amorphous InGaZnO4 generated with a cooling rate of 270 K/ps, O atom (bonded to 3 In; 2.93 Å from the defect) at an O vacancy holding two H (charge +2; as one H on metal and a hydroxyl; the missing O was bonded to 1 In, 1 Ga and 2 Zn; nearest metals Ga at 1.8 Å, In at 2.1 Å, Zn at 2.4 Å, Zn at 2.5 Å and In at 3.5 Å); DFT (r2SCAN) (remark: such values missed their lab check; a learned potential made the glass); ¹⁷O C_Q: 4.77 MHz; EFG asymmetry parameter η: 0.44